When the CdZnS2(0 1 0) surface (Cm, #8) (5.9 Å thin film) is calculated with HSE06 hybrid DFT, the mean distance to the nearest neighbour is 2.348 Å, the distance between the film's outermost nuclei is 4.311 Å and the shortest distance between two atoms is 2.259 Å.

We ran r2SCAN meta-GGA on a S_O center (site 2 of 3) in huntite-type EuAl3B4O12 (substitution level 1/24) and found that its density of states within about 0.4 eV of the Fermi level is 0.173 states/eV per atom, its spin polarisation near the Fermi level is 44.26 %, its net spin moment of the cell is 12.01 μB and its largest spin moment on one atom is 6.132 μB.

We ran PET-OMat-S (machine-learned potential) on a Tl_Sn center (next to 4 Si) in Sn3Ge3Si2 (Pmm2, #25) (substitution level 1/12) and found that its substitution energy is 0.87 eV.

When a Zn_Al center in BaPd2Al (R-3m, #166) (substitution level 1/8) is calculated with HSE06 hybrid DFT, the density of states within about 0.4 eV of the Fermi level is 0.386 states/eV per atom.

When the clinopyroxene manganese metagermanate(0 0 1) surface (10.3 Å thin film) is calculated with HSE06 hybrid DFT (remark: not the ground state), the largest spin moment on one atom is 4.457 μB.

We ran r2SCAN meta-GGA on Sr2AuCu3As4 (P-4m2, #115) and found that its density of states within about 0.4 eV of the Fermi level is 0.335 states/eV per atom.

When a neutral Pt vacancy (site 1 of 4) in MgPt9Al2 (P4/mmm) (48-atom cell) is calculated with r2SCAN meta-GGA, the mean outward shift of the defect site's first shell of neighbours is -0.039 Å and the largest shift of a host atom is 0.109 Å.

We ran optPBE-vdW on a neutral Sn-on-Ni antisite in Ni3Sn7 (Im-3m) (40-atom cell) (remark: doubtful) and found that its density of states within about 0.4 eV of the Fermi level is 0.471 states/eV per atom.

When a (100) film of BaCuSF (about 8 Å thick, with Cl for the outermost F) is calculated with HLE17, the ionization potential is 5.97 eV.

When the (110) surface of TiWMoAl (F-43m) (8.8 Å film) is calculated with r2SCAN meta-GGA, the density of states within about 0.2 eV of the Fermi level is 0.641 states/eV per atom.

When Nb6FeSn (Pm-3, #200) is calculated with optPBE-vdW, the density of states within about 0.4 eV of the Fermi level is 1.086 states/eV per atom.

When V substituting for Zr in Hf3Zr3NbN8 (R-3m) (1 in 6) is calculated with r2SCAN meta-GGA (remark: doubtful), the substitution energy is 1.61 eV.